Ca2Pt4Si3As [P-4m2] | DFT-r2SCAN | volume: 17.9 Å³ per atom